Calculated properties

## amorphous SiO$_2$ with 4.1 OH/nm², band of the antisymmetric Si-Cl stretch of Cl bonded to Si (one mode per cell) at the reacting site before the step O-H* + O-Si(nPr)Cl2* → (O)2Si(nPr)Cl* + HCl (earlier: Si(nPr)Cl3 binds at O-H and loses Cl as HCl), computational cell 1.5 nm² in area
r²SCAN+rVV10 results
remark: one small patch, and a learned potential made the glass
mean internuclear distance r of the bonds taking part in the stretch: 2.051 Å
Cartesian harmonic force constant k coupling the two atoms along their bond: 14.1 eV/Å²
participation of the named motion in the band: 78 %